Simulation summary

## Y$_3$Mg$_3$RhIrCu (space group P$\bar{6}$)
r²SCAN results
EFG V$_{zz}$ (Rh): 5.95 ×10²¹ V/m²
electric field gradient asymmetry η at the rhodium nucleus: 0.00
EFG V$_{zz}$ (Cu): 1.44 ×10²¹ V/m²
electric field gradient asymmetry η at the copper nucleus: 0.00
unsigned quadrupole coupling constant (QCC) of Cu: 7.66 MHz
maximum copper nuclear quadrupole resonance (NQR) frequency: 3.83 MHz

## Th6IrCl15 (space group Im-3m)
r2SCAN+rVV10 results
EFG V$_{zz}$ (Th): -19.7 ×10²¹ V/m²
electric field gradient asymmetry η at the thorium nucleus: 0.00
unsigned quadrupole coupling constant (QCC) of Th: 1482 MHz
maximum thorium nuclear quadrupole resonance (NQR) frequency: 444 MHz
EFG V$_{zz}$ (Ir): 0.00 ×10²¹ V/m²

## BaSc$_2$Sb$_2$O (space group P4/mmm)
r2SCAN+rVV10 results
EFG V$_{zz}$ (Ba): 0.20 ×10²¹ V/m²
electric field gradient asymmetry η at the barium nucleus: 0.00
unsigned quadrupole coupling constant (QCC) of Ba: 1.13 MHz
maximum barium nuclear quadrupole resonance (NQR) frequency: 0.565 MHz
EFG V$_{zz}$ (Sc): -3.56 ×10²¹ V/m²
electric field gradient asymmetry η at the scandium nucleus: 0.73

## BaCrS$_2$ (barium chromium sulfide) (space group P4/nmm)
r²SCAN results
EFG V$_{zz}$ (Ba): 2.89 ×10²¹ V/m²
electric field gradient asymmetry η at the barium nucleus: 0.00
unsigned quadrupole coupling constant (QCC) of Ba: 16.5 MHz
maximum barium nuclear quadrupole resonance (NQR) frequency: 8.26 MHz
EFG V$_{zz}$ (Cr): -3.92 ×10²¹ V/m²
electric field gradient asymmetry η at the chromium nucleus: 0.01